DFT results

Calculations on Sr2GeTe2S2 (space group P21/m) with r2SCAN+rVV10 yield a ⟨q_Bader⟩(Sr) of 1.54 e, a ⟨q_Bader⟩(Ge) of 0.88 e, a ⟨q_Bader⟩(Te) of -0.82 e and a ⟨q_Bader⟩(S) of -1.16 e. With r²SCAN, we obtain for Ba6Bi2Te3O18 (space group Immm) a ⟨q_Bader⟩(Ba) of 1.62 e, a ⟨q_Bader⟩(Bi) of 2.06 e, a ⟨q_Bader⟩(Te) of 3.36 e and a ⟨q_Bader⟩(O) of -1.33 e. With r2SCAN+rVV10, we obtain for monoclinic PoBr (space group C2/m) a ⟨q_Bader⟩(Po) of 0.49 e and a ⟨q_Bader⟩(Br) of -0.49 e. Calculations on monoclinic Eu2Pd2In (space group C2/c) with r²SCAN yield a ⟨q_Bader⟩(Eu) of 1.24 e, a ⟨q_Bader⟩(Pd) of -1.08 e and a ⟨q_Bader⟩(In) of -0.31 e. With r²SCAN, we obtain for D03 Cu3Sb a ⟨q_Bader⟩(Cu) of 0.06 e and a ⟨q_Bader⟩(Sb) of -0.17 e. Calculations on orthorhombic Sc4SnSiN (space group Cmcm) with r²SCAN yield a ⟨q_Bader⟩(Sc) of 1.55 e, a ⟨q_Bader⟩(Sn) of -2.05 e, a ⟨q_Bader⟩(Si) of -2.17 e and a ⟨q_Bader⟩(N) of -1.98 e. Calculations on monoclinic Cu2InSe3 (space group Cc) with r²SCAN yield a ⟨q_Bader⟩(Cu) of 0.47 e, a ⟨q_Bader⟩(In) of 1.10 e and a ⟨q_Bader⟩(Se) of -0.68 e. Calculations on orthorhombic SrIrIn4 (space group Cmcm) with r²SCAN yield a ⟨q_Bader⟩(Sr) of 1.35 e, a ⟨q_Bader⟩(Ir) of -1.48 e and a ⟨q_Bader⟩(In) of 0.03 e. With r²SCAN, we obtain for trigonal Pt2Al3 (space group P-3m1) a ⟨q_Bader⟩(Pt) of -3.13 e and a ⟨q_Bader⟩(Al) of 2.09 e. With r²SCAN, we obtain for monoclinic Sc2Hf3Si4 (space group P21/c) a ⟨q_Bader⟩(Sc) of 1.52 e, a ⟨q_Bader⟩(Hf) of 1.24 e and a ⟨q_Bader⟩(Si) of -1.69 e. Calculations on MgPd5Al6 (space group Cmmm) with r²SCAN yield a ⟨q_Bader⟩(Mg) of 1.57 e, a ⟨q_Bader⟩(Pd) of -2.13 e and a ⟨q_Bader⟩(Al) of 1.51 e. Calculations on La2NiIrB2N2 (space group P-4m2) with r²SCAN yield a ⟨q_Bader⟩(La) of 1.74 e, a ⟨q_Bader⟩(Ni) of -0.04 e, a ⟨q_Bader⟩(Ir) of -0.88 e, a ⟨q_Bader⟩(B) of 0.73 e and a ⟨q_Bader⟩(N) of -2.01 e. Calculations on triclinic BaAu2SiSeS3 (space group P1) with r2SCAN+rVV10 yield a ⟨q_Bader⟩(Ba) of 1.55 e, a ⟨q_Bader⟩(Au) of 0.06 e, a ⟨q_Bader⟩(Si) of 2.54 e, a ⟨q_Bader⟩(Se) of -0.91 e and a ⟨q_Bader⟩(S) of -1.10 e. With r²SCAN, we obtain for monoclinic Y5NbN6 (space group C2/m) a ⟨q_Bader⟩(Y) of 1.88 e, a ⟨q_Bader⟩(Nb) of 2.11 e and a ⟨q_Bader⟩(N) of -1.92 e. With r²SCAN, we obtain for orthorhombic SrMg4Pt (space group Pmma) a ⟨q_Bader⟩(Sr) of 1.24 e, a ⟨q_Bader⟩(Mg) of 0.80 e and a ⟨q_Bader⟩(Pt) of -4.44 e. Calculations on NaGd(SO4)2 (space group P21/m) with r²SCAN yield a ⟨q_Bader⟩(Na) of 0.91 e, a ⟨q_Bader⟩(Gd) of 2.31 e, a ⟨q_Bader⟩(S) of 4.09 e and a ⟨q_Bader⟩(O) of -1.43 e.